DFT results

| compound | case | theory | remark | result |
|---|---|---|---|---|
| clean Cu(111) surface | N atom (bonded to 2 H and Si, and to Cu of the surface) of intact adsorbed SiMe3(NH2), θ = 1.14 nm⁻² | r2SCAN ΔSCF on r2SCAN+rVV10 geometries | not checked against measurements | core-level N 1s binding-energy shift (relative to N bonded to 2 H and Si in gaseous SiMe3(NH2), after adding the adsorbate-free surface's work function) -0.32 eV; initial-state part of the N 1s shift (relative to N bonded to 2 H and Si in gaseous SiMe3(NH2), after adding the adsorbate-free surface's work function) 2.48 eV; final-state (screening) part of the N 1s shift (relative to N bonded to 2 H and Si in gaseous SiMe3(NH2), after adding the adsorbate-free surface's work function) -2.80 eV |
| SiO2-on-Si3N4 structure | N atom (bonded to 1 H at 1.03 Å and 3 Si at 1.81 to 2.06 Å; 4.8 Å from the defect's centre; 3.2 Å into the amorphous Si3N4 from the other interface) at an N vacancy (charge +1; 5.8 Å into the amorphous Si3N4 from the interface) in a stack | r2SCAN ΔSCF on HSE06 geometries | atoms' shifts narrowly missed their lab check; one small model of the interface; atoms move off their sites; a lower structure may be missing | N 1s binding energy shift with respect to the same atom without the defect 2.09 eV |